Relaxed structures from a DFT study of CO2 adsorbed on Ni-terminated δ-Ni2Si(100) (axes b < a < c) precovered with 5.7 CO per nm²

They can include metastable forms and reference structures, such as a clean host or a free molecule. Learned potentials proposed many of the starting structures, and made any amorphous part.

A slab (C7Ni48O8Si24), relaxed in rev-vdW-DF2 with the first 32 atoms held:
87
Lattice="10.2355 0 0 -0.551 10.2207 0 0 0 25" pbc="T T F"
Ni 0.311 1.679 6
Ni 7.85 4.234 6
Ni 5.154 6.789 6
Ni 2.457 9.344 6
Ni 4.737 0.949 6.646
Ni 2.041 3.504 6.646
Ni 9.58 6.059 6.646
Ni 6.883 8.614 6.646
Si 9.008 0.055 6.872
Si 6.311 2.61 6.872
Si 3.615 5.165 6.872
Si 0.918 7.72 6.872
Si 2.542 1.332 7.232
Si -0.155 3.887 7.232
Si 7.384 6.443 7.232
Si 4.687 8.998 7.232
Ni 8.507 2.226 7.459
Ni 5.81 4.782 7.459
Ni 3.114 7.337 7.459
Ni 0.417 9.892 7.459
Ni 6.777 0.401 8.104
Ni 4.081 2.956 8.104
Ni 1.384 5.511 8.104
Ni 8.923 8.067 8.104
Ni 0.762 2.154 8.508
Ni 8.3 4.709 8.508
Ni 5.604 7.264 8.508
Ni 2.907 9.819 8.508
Ni 9.268 0.329 9.154
Ni 6.571 2.884 9.154
Ni 3.874 5.439 9.154
Ni 1.178 7.994 9.154
Si 5 1.224 9.302
Si 2.302 3.784 9.311
Si 9.845 6.335 9.311
Si 7.143 8.892 9.301
Si 6.06 5.044 9.724
Si 0.666 10.156 9.724
Si 8.725 2.457 9.796
Si 3.329 7.564 9.805
Ni 2.801 1.607 9.9
Ni 0.067 4.121 9.903
Ni 7.644 6.716 9.9
Ni 4.906 9.228 9.898
Ni 7.166 0.812 10.559
Ni 1.774 5.923 10.569
Ni 4.572 3.481 10.67
Ni 9.42 8.585 10.669
Ni 0.346 1.632 11.052
Ni 7.799 4.266 11.054
Ni 5.186 6.718 11.076
Ni 2.383 9.374 11.079
Ni 4.705 0.904 11.507
Ni 2.002 3.472 11.519
Ni 9.55 6.018 11.518
Ni 6.839 8.578 11.507
Si 6.236 2.531 12.144
Si 8.382 10.197 12.137
Si 2.506 1.289 12.178
Ni 8.477 2.196 12.205
Si -0.183 3.858 12.224
Si 3.549 5.084 12.184
Si 7.344 6.403 12.177
Ni 3.083 7.304 12.214
Si 0.84 7.652 12.184
Si 4.656 8.965 12.211
Ni 5.808 4.755 12.648
Ni 0.388 9.891 12.647
Ni 6.743 0.363 12.954
Ni 3.995 2.857 12.995
Ni 1.351 5.477 12.967
Ni 8.829 7.975 12.993
C 0.943 0.066 14.377
C 6.174 4.814 14.384
C 6.706 0.309 14.72
C 3.806 2.621 14.741
C 1.341 5.472 14.735
C 8.614 7.771 14.74
O 0.874 0.361 15.486
O 6.447 4.79 15.5
O 4.541 7.233 15.642
C 3.748 8.093 15.629
O 2.959 8.955 15.616
O 6.679 0.265 15.869
O 3.678 2.458 15.871
O 1.36 5.501 15.885
O 8.467 7.63 15.871

A slab (C7Ni48O8Si24), relaxed in rev-vdW-DF2 with the first 32 atoms held:
87
Lattice="10.2355 0 0 -0.551 10.2207 0 0 0 25" pbc="T T F"
Ni 0.311 1.679 6
Ni 7.85 4.234 6
Ni 5.154 6.789 6
Ni 2.457 9.344 6
Ni 4.737 0.949 6.646
Ni 2.041 3.504 6.646
Ni 9.58 6.059 6.646
Ni 6.883 8.614 6.646
Si 9.008 0.055 6.872
Si 6.311 2.61 6.872
Si 3.615 5.165 6.872
Si 0.918 7.72 6.872
Si 2.542 1.332 7.232
Si -0.155 3.887 7.232
Si 7.384 6.443 7.232
Si 4.687 8.998 7.232
Ni 8.507 2.226 7.459
Ni 5.81 4.782 7.459
Ni 3.114 7.337 7.459
Ni 0.417 9.892 7.459
Ni 6.777 0.401 8.104
Ni 4.081 2.956 8.104
Ni 1.384 5.511 8.104
Ni 8.923 8.067 8.104
Ni 0.762 2.154 8.508
Ni 8.3 4.709 8.508
Ni 5.604 7.264 8.508
Ni 2.907 9.819 8.508
Ni 9.268 0.329 9.154
Ni 6.571 2.884 9.154
Ni 3.874 5.439 9.154
Ni 1.178 7.994 9.154
Si 5.008 1.208 9.327
Si 2.306 3.778 9.292
Si 9.839 6.338 9.292
Si 7.127 8.899 9.327
Si 6.048 5.057 9.737
Si 0.679 10.144 9.737
Si 8.735 2.467 9.786
Si 3.33 7.566 9.771
Ni 2.812 1.597 9.896
Ni 0.077 4.132 9.881
Ni 7.634 6.726 9.896
Ni 4.891 9.213 9.981
Ni 7.176 0.822 10.534
Ni 1.784 5.934 10.568
Ni 4.574 3.46 10.658
Ni 9.399 8.586 10.658
Ni 0.367 1.619 11.053
Ni 7.787 4.286 11.054
Ni 5.144 6.765 11.074
Ni 2.433 9.334 11.074
Ni 2.008 3.455 11.492
Ni 9.532 6.024 11.492
Ni 4.723 0.882 11.555
Ni 6.817 8.597 11.554
Si 6.248 2.569 12.129
Si 8.419 10.21 12.129
Si 2.53 1.27 12.17
Ni 8.499 2.218 12.175
Si -0.191 3.849 12.171
Si 3.534 5.059 12.162
Si 7.323 6.427 12.17
Si 0.816 7.634 12.162
Ni 3.03 7.249 12.309
Si 4.698 9.009 12.435
Ni 5.785 4.781 12.625
Ni 0.418 9.867 12.624
Ni 6.837 0.464 12.911
Ni 1.291 5.414 12.939
Ni 3.999 2.861 12.988
Ni 8.832 7.98 12.988
O 4.354 8.647 14.116
C 3.423 7.666 14.15
C 5.987 5.01 14.374
C 0.633 10.082 14.374
C 6.836 0.462 14.683
C 3.78 2.671 14.739
C 1.07 5.181 14.691
C 8.651 7.753 14.739
O 2.985 7.206 15.17
O 6.111 5.147 15.508
O 0.762 10.215 15.508
O 6.874 0.501 15.829
O 0.876 4.977 15.802
O 3.635 2.537 15.87
O 8.522 7.603 15.87

A slab (C7Ni48O8Si24), relaxed in rev-vdW-DF2 with the first 32 atoms held:
87
Lattice="10.2355 0 0 -0.551 10.2207 0 0 0 25" pbc="T T F"
Ni 0.311 1.679 6
Ni 7.85 4.234 6
Ni 5.154 6.789 6
Ni 2.457 9.344 6
Ni 4.737 0.949 6.646
Ni 2.041 3.504 6.646
Ni 9.58 6.059 6.646
Ni 6.883 8.614 6.646
Si 9.008 0.055 6.872
Si 6.311 2.61 6.872
Si 3.615 5.165 6.872
Si 0.918 7.72 6.872
Si 2.542 1.332 7.232
Si -0.155 3.887 7.232
Si 7.384 6.443 7.232
Si 4.687 8.998 7.232
Ni 8.507 2.226 7.459
Ni 5.81 4.782 7.459
Ni 3.114 7.337 7.459
Ni 0.417 9.892 7.459
Ni 6.777 0.401 8.104
Ni 4.081 2.956 8.104
Ni 1.384 5.511 8.104
Ni 8.923 8.067 8.104
Ni 0.762 2.154 8.508
Ni 8.3 4.709 8.508
Ni 5.604 7.264 8.508
Ni 2.907 9.819 8.508
Ni 9.268 0.329 9.154
Ni 6.571 2.884 9.154
Ni 3.874 5.439 9.154
Ni 1.178 7.994 9.154
Si 5.002 1.223 9.305
Si 2.304 3.783 9.306
Si 9.844 6.337 9.306
Si 7.143 8.893 9.305
Si 6.06 5.045 9.722
Si 0.667 10.156 9.723
Si 8.725 2.456 9.8
Si 3.329 7.564 9.806
Ni 2.802 1.606 9.899
Ni 0.068 4.122 9.894
Ni 7.643 6.718 9.899
Ni 4.905 9.227 9.904
Ni 7.166 0.811 10.559
Ni 1.774 5.923 10.568
Ni 4.573 3.482 10.67
Ni 9.42 8.588 10.671
Ni 0.345 1.624 11.062
Ni 7.794 4.265 11.06
Ni 5.184 6.721 11.074
Ni 2.388 9.371 11.073
Ni 4.704 0.902 11.511
Ni 2.002 3.47 11.511
Ni 9.547 6.019 11.511
Ni 6.838 8.58 11.511
Si 6.235 2.533 12.143
Si 8.384 10.195 12.149
Si 2.503 1.29 12.175
Ni 8.477 2.196 12.211
Si -0.184 3.857 12.205
Si 3.546 5.084 12.179
Si 7.343 6.403 12.174
Ni 3.082 7.303 12.222
Si 0.84 7.648 12.176
Si 4.655 8.964 12.225
Ni 5.804 4.759 12.653
Ni 0.395 9.884 12.654
Ni 6.744 0.368 12.955
Ni 3.992 2.859 12.993
Ni 1.343 5.47 12.959
Ni 8.83 7.973 12.994
C 6.116 4.881 14.391
C 0.529 10.171 14.398
C 6.764 0.401 14.722
C 3.783 2.65 14.739
C 1.251 5.385 14.722
C 8.632 7.746 14.738
O 9.149 2.893 15.432
O 1.137 0.141 15.531
O 6.339 4.918 15.52
O 6.805 0.458 15.87
O 3.638 2.508 15.871
O 1.18 5.325 15.869
O 8.498 7.584 15.869
C 8.909 3.07 16.567
O 8.669 3.246 17.694

A slab (C7Ni48O8Si24), relaxed in rev-vdW-DF2 with the first 32 atoms held:
87
Lattice="10.2355 0 0 -0.551 10.2207 0 0 0 25" pbc="T T F"
Ni 0.311 1.679 6
Ni 7.85 4.234 6
Ni 5.154 6.789 6
Ni 2.457 9.344 6
Ni 4.737 0.949 6.646
Ni 2.041 3.504 6.646
Ni 9.58 6.059 6.646
Ni 6.883 8.614 6.646
Si 9.008 0.055 6.872
Si 6.311 2.61 6.872
Si 3.615 5.165 6.872
Si 0.918 7.72 6.872
Si 2.542 1.332 7.232
Si -0.155 3.887 7.232
Si 7.384 6.443 7.232
Si 4.687 8.998 7.232
Ni 8.507 2.226 7.459
Ni 5.81 4.782 7.459
Ni 3.114 7.337 7.459
Ni 0.417 9.892 7.459
Ni 6.777 0.401 8.104
Ni 4.081 2.956 8.104
Ni 1.384 5.511 8.104
Ni 8.923 8.067 8.104
Ni 0.762 2.154 8.508
Ni 8.3 4.709 8.508
Ni 5.604 7.264 8.508
Ni 2.907 9.819 8.508
Ni 9.268 0.329 9.154
Ni 6.571 2.884 9.154
Ni 3.874 5.439 9.154
Ni 1.178 7.994 9.154
Si 5.002 1.23 9.307
Si 2.307 3.783 9.307
Si 9.844 6.342 9.303
Si 7.152 8.893 9.303
Si 8.76 2.482 9.732
Si 3.355 7.603 9.732
Si 0.656 10.144 9.741
Si 6.033 5.017 9.802
Ni 2.768 1.571 9.896
Ni 0.1 4.158 9.893
Ni 7.625 6.697 9.889
Ni 4.944 9.266 9.893
Ni 4.465 3.362 10.563
Ni 9.407 8.577 10.636
Ni 7.259 0.918 10.668
Ni 1.874 6.02 10.669
Ni 0.249 1.606 11.083
Ni 7.87 4.16 11.072
Ni 5.079 6.805 11.071
Ni 2.388 9.277 11.084
Ni 4.681 0.888 11.511
Ni 1.983 3.444 11.511
Ni 9.526 6.011 11.507
Ni 6.838 8.557 11.507
Si 0.823 7.627 12.142
Si 8.369 10.175 12.14
Si 2.5 1.288 12.192
Si 6.218 2.509 12.169
Si -0.205 3.817 12.158
Ni 5.757 4.726 12.221
Si 3.518 5.066 12.17
Si 7.324 6.378 12.177
Si 4.62 8.944 12.158
Ni 8.476 2.188 12.628
Ni 3.077 7.303 12.628
Ni 0.386 9.86 12.607
Ni 8.833 7.971 12.938
Ni 6.682 0.274 12.992
Ni 4.021 2.893 12.959
Ni 1.262 5.409 12.993
C 8.69 2.385 14.373
C 3.266 7.526 14.374
C 0.522 10.002 14.363
C 3.962 2.829 14.725
C 0.959 5.267 14.727
C 6.012 10.18 14.725
O 8.642 7.787 15.123
O 8.826 2.503 15.51
O 3.38 7.666 15.511
O 0.608 10.092 15.507
C 7.853 7.059 15.613
O 0.707 5.195 15.849
O 5.965 9.915 15.846
O 3.926 2.789 15.874
O 7.076 6.34 16.088

A slab (C7Ni48O8Si24), relaxed in rev-vdW-DF2 with the first 32 atoms held:
87
Lattice="10.2355 0 0 -0.551 10.2207 0 0 0 25" pbc="T T F"
Ni 0.311 1.679 6
Ni 7.85 4.234 6
Ni 5.154 6.789 6
Ni 2.457 9.344 6
Ni 4.737 0.949 6.646
Ni 2.041 3.504 6.646
Ni 9.58 6.059 6.646
Ni 6.883 8.614 6.646
Si 9.008 0.055 6.872
Si 6.311 2.61 6.872
Si 3.615 5.165 6.872
Si 0.918 7.72 6.872
Si 2.542 1.332 7.232
Si -0.155 3.887 7.232
Si 7.384 6.443 7.232
Si 4.687 8.998 7.232
Ni 8.507 2.226 7.459
Ni 5.81 4.782 7.459
Ni 3.114 7.337 7.459
Ni 0.417 9.892 7.459
Ni 6.777 0.401 8.104
Ni 4.081 2.956 8.104
Ni 1.384 5.511 8.104
Ni 8.923 8.067 8.104
Ni 0.762 2.154 8.508
Ni 8.3 4.709 8.508
Ni 5.604 7.264 8.508
Ni 2.907 9.819 8.508
Ni 9.268 0.329 9.154
Ni 6.571 2.884 9.154
Ni 3.874 5.439 9.154
Ni 1.178 7.994 9.154
Si 5.002 1.223 9.304
Si 2.304 3.783 9.306
Si 9.844 6.337 9.305
Si 7.143 8.893 9.304
Si 6.06 5.045 9.722
Si 0.667 10.155 9.723
Si 8.725 2.456 9.8
Si 3.329 7.564 9.806
Ni 2.802 1.606 9.899
Ni 0.068 4.122 9.893
Ni 7.643 6.717 9.899
Ni 4.905 9.227 9.904
Ni 7.166 0.811 10.559
Ni 1.774 5.923 10.568
Ni 4.573 3.482 10.67
Ni 9.42 8.587 10.671
Ni 0.345 1.623 11.062
Ni 7.795 4.264 11.059
Ni 5.184 6.72 11.075
Ni 2.388 9.371 11.073
Ni 4.703 0.902 11.511
Ni 2.002 3.47 11.511
Ni 9.547 6.019 11.511
Ni 6.838 8.579 11.511
Si 6.235 2.533 12.142
Si 8.384 10.195 12.149
Si 2.503 1.29 12.175
Ni 8.477 2.195 12.211
Si -0.184 3.857 12.204
Si 3.546 5.083 12.18
Si 7.343 6.403 12.174
Ni 3.081 7.303 12.222
Si 0.84 7.648 12.176
Si 4.655 8.964 12.224
Ni 5.805 4.759 12.654
Ni 0.395 9.883 12.654
Ni 6.743 0.367 12.954
Ni 3.992 2.859 12.993
Ni 1.343 5.469 12.959
Ni 8.83 7.973 12.994
C 6.128 4.87 14.391
C 0.534 10.166 14.398
C 6.765 0.397 14.721
C 3.782 2.65 14.739
C 1.249 5.38 14.722
C 8.629 7.75 14.738
O 9.186 2.838 15.42
O 1.147 0.131 15.532
O 6.361 4.898 15.518
O 6.807 0.449 15.87
O 3.635 2.509 15.871
O 1.177 5.316 15.869
O 8.493 7.591 15.869
C 8.941 3.001 16.555
O 8.697 3.162 17.683
